LiCuBi2Se4 in P2/m by PET-OMat-S (machine-learned potential) -> lowest optical-branch frequency at the BZ center (negative for an imaginary mode) -29.89 cm-1
Mg$_{3}$ZnO$_{4}$ in Pmmm, (100) plane strained biaxially by +2% by PBEsol -> lowest optical-branch frequency at the BZ center (negative for an imaginary mode) 140.1 cm-1, average high-frequency dielectric constant 3.687, polarization-averaged long-wavelength refractive index 1.920
Ba$_{2}$BiSbO$_{2}$Te$_{3}$ in Cm by MACE-MPA-0 (machine-learned potential) -> lowest optical-branch frequency at the BZ center (negative for an imaginary mode) 44.26 cm-1
Ti$_{3}$VO$_{8}$ in C222 by PET-OMat-S (machine-learned potential) -> lowest optical-branch frequency at the BZ center (negative for an imaginary mode) -330.2 cm-1
MnAl$_{2}$PbO$_{6}$ in R3 by PBEsol (remark: not the ground state) -> lowest optical-branch frequency at the BZ center (negative for an imaginary mode) 106.3 cm-1
Ti$_{2}$MoAl in P4/mmm by MACE-MPA-0 (machine-learned potential) -> lowest optical-branch frequency at the BZ center (negative for an imaginary mode) 146.0 cm-1
SrAg$_{6}$As$_{2}$ in P4/mmm by PET-MAD-S 1.6 (machine-learned potential) -> lowest optical-branch frequency at the BZ center (negative for an imaginary mode) 59.59 cm-1
Co$_{2}$NiCu in P4mm by EAM (force field) -> lowest optical-branch frequency at the BZ center (negative for an imaginary mode) 139.8 cm-1
NaSrLaBr6 in P3 by PET-MAD-S 1.6 (machine-learned potential) -> lowest optical-branch frequency at the BZ center (negative for an imaginary mode) 50.88 cm-1
Au$_{2}$InBi in Pmmm by PBEsol -> lowest optical-branch frequency at the BZ center (negative for an imaginary mode) 21.41 cm-1
Ta$_{4}$InSnC$_{2}$ in P-6m2 by PET-OMAD-S (machine-learned potential) -> lowest optical-branch frequency at the BZ center (negative for an imaginary mode) 49.28 cm-1
gamma-Li$_{3}$PO$_{4}$, (010) plane strained biaxially by +2% by PBEsol -> lowest optical-branch frequency at the BZ center (negative for an imaginary mode) 85.89 cm-1
wurtzite HgTe by r2SCAN -> lowest optical-branch frequency at the BZ center (negative for an imaginary mode) 17.09 cm-1
Cd$_{2}$ZnGe$_{2}$O$_{7}$ in P-42$_{1}$m by MACE-MPA-0 (machine-learned potential) -> lowest optical-branch frequency at the BZ center (negative for an imaginary mode) -43.67 cm-1
TiPt7 in Fm-3m by EAM (force field) -> lowest optical-branch frequency at the BZ center (negative for an imaginary mode) 65.06 cm-1
ZrNi$_{5}$Ag$_{2}$ in I4/mmm by EAM (force field) -> lowest optical-branch frequency at the BZ center (negative for an imaginary mode) 89.84 cm-1
In$_{5}$N$_{2}$Sb$_{3}$ in Cm by PET-MAD-S 1.6 (machine-learned potential) -> lowest optical-branch frequency at the BZ center (negative for an imaginary mode) 33.90 cm-1
GdMoO$_{4}$ in I4$_{1}$/amd by MACE-MPA-0 (machine-learned potential) -> lowest optical-branch frequency at the BZ center (negative for an imaginary mode) 52.19 cm-1
Ga$_{7}$PAs$_{2}$Sb$_{4}$ in R3m by PET-OMAD-S (machine-learned potential) -> lowest optical-branch frequency at the BZ center (negative for an imaginary mode) 27.23 cm-1
Gd$_{6}$CoTe$_{2}$ in P-62m by MACE-MPA-0 (machine-learned potential) -> lowest optical-branch frequency at the BZ center (negative for an imaginary mode) 52.06 cm-1
La$_{6}$UO$_{12}$ in R-3, (0001) plane strained biaxially by +0.5% by r2SCAN -> lowest optical-branch frequency at the BZ center (negative for an imaginary mode) 88.47 cm-1, average high-frequency dielectric constant 4.286, polarization-averaged long-wavelength refractive index 2.070, signed birefringence (n$_{ε}$ − n$_{ω}$) -0.054
YAlC in Cmcm by PBEsol -> lowest optical-branch frequency at the BZ center (negative for an imaginary mode) 158.3 cm-1
CsKH$_{2}$I$_{4}$ in I422 by PBEsol -> lowest optical-branch frequency at the BZ center (negative for an imaginary mode) 19.73 cm-1, average high-frequency dielectric constant 3.491, polarization-averaged long-wavelength refractive index 1.868, signed birefringence (n$_{ε}$ − n$_{ω}$) -0.278
C$_{4}$H$_{6}$N$_{2}$Te$_{2}$Ge in Pmmn, under 2 GPa pressure by rVV10 (remark: doubtful: the cell isn't fully relaxed) -> lowest optical-branch frequency at the BZ center (negative for an imaginary mode) 27.80 cm-1
Co5Te8 in C2/m by PET-OMat-S (machine-learned potential) -> lowest optical-branch frequency at the BZ center (negative for an imaginary mode) 66.62 cm-1
TaRuCu$_{4}$ in F-43m by HSE06 -> lowest optical-branch frequency at the BZ center (negative for an imaginary mode) 104.0 cm-1
ScTa$_{3}$O$_{9}$ in Pnma by MACE-MPA-0+D3(BJ) (machine-learned potential) -> lowest optical-branch frequency at the BZ center (negative for an imaginary mode) 13.73 cm-1
MgZr$_{2}$Pt$_{9}$ in P4/mmm by PBEsol -> lowest optical-branch frequency at the BZ center (negative for an imaginary mode) 66.35 cm-1
AuPd4In in Cmmm by HSE06 (remark: doubtful: it relaxed to a cell whose proportions differ from the given one's by over 8%) -> lowest optical-branch frequency at the BZ center (negative for an imaginary mode) 72.61 cm-1
Mg$_{2}$Zn$_{3}$S$_{4}$Te in R3m by PET-OMAD-S (machine-learned potential) -> lowest optical-branch frequency at the BZ center (negative for an imaginary mode) 29.52 cm-1
GaScAl$_{2}$N$_{4}$ in I-4m2 by MACE-MPA-0 (machine-learned potential) -> lowest optical-branch frequency at the BZ center (negative for an imaginary mode) 109.5 cm-1
C$_{6}$H$_{3}$I$_{3}$ in P2$_{1}$2$_{1}$2$_{1}$, under 4.5 GPa pressure by rVV10 -> lowest optical-branch frequency at the BZ center (negative for an imaginary mode) 33.83 cm-1